Computed values

* V8Ga2PbSi (space group I4/mmm): r2SCAN reflectivity R(λ = 589 nm) 52.23 %, n at 589 nm 4.040, n at 193 nm 1.718, k at 193 nm 2.482
* Sr2SnPbH12 (space group R-3): PBEsol reflectivity R(λ = 589 nm) 33.97 %, n at 589 nm 3.514, k at 193 nm 1.866
* Se8TeO3 (space group C2): M06-2X reflectivity R(λ = 589 nm) 22.22 %, n at 589 nm 2.783, k at 589 nm 0.000, n at 193 nm 2.660, k at 193 nm 2.928
* Pd5Pt7Al4 (space group No. 38): PBEsol reflectivity R(λ = 589 nm) 60.48 %, n at 589 nm 3.539, k at 193 nm 1.677